Al1 Co2 W1 (110) [#123], 5.7-Å-thick slab
functional: WC
mean density of states in a window of roughly ±0.2 eV centred on E_F: 0.917 states/eV per atom

In3 Ti4 (0001) [#176], 11.8-Å-thick slab
functional: PBEsol
mean density of states in a window of roughly ±0.2 eV centred on E_F: 1.329 states/eV per atom

Ta11W [Cmmm], (010) surface, 20.8 Å film
functional: HISS
mean density of states in a window of roughly ±0.2 eV centred on E_F: 0.915 states/eV per atom

C5 Nb1 Ta4, (001) film, about 9 Å thick, with titanium in place of the outermost tantalum
functional: HISS
mean density of states in a window of roughly ±0.2 eV centred on E_F: 0.173 states/eV per atom

Au1 Cu5 (100) [#65], 9.2-Å-thick slab
functional: PBEsol
remark: doubtful: the k-mesh, or the interpolation on it, may be too coarse
mean density of states in a window of roughly ±0.2 eV centred on E_F: 0.423 states/eV per atom

Fe3 Ni1 Pt2 (100) [#12], 6.4-Å-thick slab
functional: r2SCAN
mean density of states in a window of roughly ±0.2 eV centred on E_F: 0.689 states/eV per atom
spin polarization near the Fermi level: -54.81 %
maximum local spin moment: 3.242 μB

Be2 Ru1 (10-10) [#194], 3.7-Å-thick slab
functional: r2SCAN
mean density of states in a window of roughly ±0.2 eV centred on E_F: 0.593 states/eV per atom

Ir2 Ta1 Zr1 (110) [#123], 6.3-Å-thick slab
functional: HSE06
mean density of states in a window of roughly ±0.2 eV centred on E_F: 0.628 states/eV per atom